PBE+D3(BJ) gives orthorhombic ordered Mg₀.₅Zn₀.₅O [Pmma, #51] (-1% isotropic strain within the (100) plane) a lowest Γ-point phonon frequency excluding acoustic modes (imaginary reported as negative) of 72.72 cm⁻¹ and an average high-frequency dielectric constant of 3.732.
SevenNet-l3i5 (machine-learned potential) gives orthorhombic TiMo intermetallic [Cmmm, #65] (under uniaxial strain of -0.5% in the [010] direction) a lowest Γ-point phonon frequency excluding acoustic modes (imaginary reported as negative) of 109.0 cm⁻¹.
DFT (LDA) gives cubic caesium calcium hydride [Pm3̄m, #221] a lowest Γ-point phonon frequency excluding acoustic modes (imaginary reported as negative) of 117.4 cm⁻¹, an average high-frequency dielectric constant of 3.839, a n_avg (long-wavelength limit, mean over directions) of 1.959 and a birefringence n∥ − n⊥ relative to the optic axis of 0.000.
BKS (force field) gives tetragonal silicon(IV) oxide [I4₁/amd, #141] (under uniaxial strain of -0.8% in the [100] direction) a lowest Γ-point phonon frequency excluding acoustic modes (imaginary reported as negative) of 393.7 cm⁻¹.
DFT (PBEsol) gives Ta2CS [R-3m] a lowest Γ-point phonon frequency excluding acoustic modes (imaginary reported as negative) of 155.7 cm⁻¹.
RPBE predicts that hexagonal CaHg₅ intermetallic [P6/mmm, #191] has a lowest Γ-point phonon frequency excluding acoustic modes (imaginary reported as negative) of -32.13 cm⁻¹.
DFT (PBE) predicts that SiGe [P-6m2] (+0.8% uniaxial strain along [11-20]) has a lowest Γ-point phonon frequency excluding acoustic modes (imaginary reported as negative) of 50.22 cm⁻¹.
DFT (LDA) gives SbF3 [Pm-3m] (remark: doubtful) a lowest Γ-point phonon frequency excluding acoustic modes (imaginary reported as negative) of -187.4 cm⁻¹.
DFT (r2SCAN) predicts that cubic molybdenum ruthenium silicide (MoRuSi) [F4̄3m, #216] has a lowest Γ-point phonon frequency excluding acoustic modes (imaginary reported as negative) of 224.8 cm⁻¹.
DFT (r2SCAN) gives a 2D sheet of Bi₂SSeTe (strained +0.75% along both in-plane axes) a lowest Γ-point phonon frequency excluding acoustic modes (imaginary reported as negative) of 39.37 cm⁻¹.
optB88-vdW predicts that rhombohedral WSTe [R3m, #160] (+1% biaxial strain parallel to (0001), zero out-of-plane strain) has a lowest Γ-point phonon frequency excluding acoustic modes (imaginary reported as negative) of 146.9 cm⁻¹.
vdW-DF2 gives hexagonal BaAlSn intermetallic [P6̄m2, #187] a lowest Γ-point phonon frequency excluding acoustic modes (imaginary reported as negative) of -90.27 cm⁻¹.
DFT (PBE) gives rhombohedral ordered Ga₀.₂Al₀.₈P₀.₂As₀.₈ [R3m, #160] (+2% biaxial strain parallel to (0001), zero out-of-plane strain) a lowest Γ-point phonon frequency excluding acoustic modes (imaginary reported as negative) of 50.27 cm⁻¹.
DFT (PBEsol) gives MgTaNbO6 [P42nm] (+0.75% biaxial strain in the (001) plane) a lowest Γ-point phonon frequency excluding acoustic modes (imaginary reported as negative) of -38.35 cm⁻¹, an average high-frequency dielectric constant of 5.545, a n_avg (long-wavelength limit, mean over directions) of 2.355 and a birefringence n∥ − n⊥ relative to the optic axis of 0.101.
PET-OMat-S (machine-learned potential) gives delta′-niobium(III) nitride [P6₃/mmc, #194] (+3% biaxial strain parallel to (0001), zero out-of-plane strain) a lowest Γ-point phonon frequency excluding acoustic modes (imaginary reported as negative) of 150.1 cm⁻¹.
DFT (PBEsol) gives trigonal gallium aluminum arsenide (GaAl₂As₃) [P3m1, #156] (uniaxially strained by +1.6% along [11̄00], zero transverse strain) a lowest Γ-point phonon frequency excluding acoustic modes (imaginary reported as negative) of 60.14 cm⁻¹.
DFT (PBEsol) predicts that tetragonal ordered Ge₀.₅Si₀.₅O₂ [I4̄, #82] has a lowest Γ-point phonon frequency excluding acoustic modes (imaginary reported as negative) of 146.1 cm⁻¹, an average high-frequency dielectric constant of 2.492, a n_avg (long-wavelength limit, mean over directions) of 1.579 and a birefringence n∥ − n⊥ relative to the optic axis of 0.012.
DFT (LDA) predicts that rhombohedral ReSTe [R3m, #160] has a lowest Γ-point phonon frequency excluding acoustic modes (imaginary reported as negative) of 107.7 cm⁻¹.
EAM (force field) gives tetragonal Pt₂CuAl intermetallic [P4/mmm, #123] (remark: doubtful: it relaxed to a cell whose proportions differ from the given one's by over 8%) a lowest Γ-point phonon frequency excluding acoustic modes (imaginary reported as negative) of 103.2 cm⁻¹.
DFT (PBE) gives B1 aluminium nitride (-4.5% biaxial strain parallel to (110), zero out-of-plane strain) a lowest Γ-point phonon frequency excluding acoustic modes (imaginary reported as negative) of 513.6 cm⁻¹.
DFT (PBEsol) predicts that cubic Na₃OCl [Pm3̄m, #221] (-1% isotropic strain within the (111) plane) has a lowest Γ-point phonon frequency excluding acoustic modes (imaginary reported as negative) of 72.63 cm⁻¹, an average high-frequency dielectric constant of 2.933, a n_avg (long-wavelength limit, mean over directions) of 1.713 and a birefringence n∥ − n⊥ relative to the optic axis of 0.001.
PET-OMAD-S (machine-learned potential) gives tetragonal ordered Sc₀.₈Ga₀.₂N [I4/mmm, #139] a lowest Γ-point phonon frequency excluding acoustic modes (imaginary reported as negative) of 50.89 cm⁻¹.
DFT (r2SCAN) predicts that cubic magnesium iridium silicide (MgIr₂Si) [Fm3̄m, #225] has a lowest Γ-point phonon frequency excluding acoustic modes (imaginary reported as negative) of 161.0 cm⁻¹.
MACE-MPA-0 (machine-learned potential) gives InAg7O4 [P2/m] a lowest Γ-point phonon frequency excluding acoustic modes (imaginary reported as negative) of 17.64 cm⁻¹.
PET-MAD-S 1.6 (machine-learned potential) gives hexagonal mercury(II) telluride [P6₃mc, #186] a lowest Γ-point phonon frequency excluding acoustic modes (imaginary reported as negative) of 15.00 cm⁻¹.
DFT (r2SCAN) predicts that cubic Li₃Ag intermetallic [Fm3̄m, #225] (+1.6% isotropic strain within the (001) plane) has a lowest Γ-point phonon frequency excluding acoustic modes (imaginary reported as negative) of 170.0 cm⁻¹.
PET-MAD-S 1.6 (machine-learned potential) gives monoclinic gallium aluminum selenide (GaAlSe₃) [C2/m, #12] a lowest Γ-point phonon frequency excluding acoustic modes (imaginary reported as negative) of -50.17 cm⁻¹.
DFT (PBEsol) gives hexagonal zirconium(III) nitride [P6₃/mmc, #194] (under uniaxial strain of -0.5% in the [0001] direction) a lowest Γ-point phonon frequency excluding acoustic modes (imaginary reported as negative) of 181.4 cm⁻¹.
BLYP gives a 2D sheet of indium tribromide a lowest Γ-point phonon frequency excluding acoustic modes (imaginary reported as negative) of 43.16 cm⁻¹.
PET-OMAD-S (machine-learned potential) gives orthorhombic In₂AlP₂Sb [Imm2, #44] (+0.75% isotropic strain within the (100) plane) a lowest Γ-point phonon frequency excluding acoustic modes (imaginary reported as negative) of 53.87 cm⁻¹.
MACE-MPA-0 (machine-learned potential) gives Sc2Ti2O7 [Fd-3m] a lowest Γ-point phonon frequency excluding acoustic modes (imaginary reported as negative) of -145.7 cm⁻¹.
PET-OMAD-S (machine-learned potential) gives wurtzite indium monoarsenide (-4.5% isotropic strain within the (0001) plane) a lowest Γ-point phonon frequency excluding acoustic modes (imaginary reported as negative) of 32.99 cm⁻¹.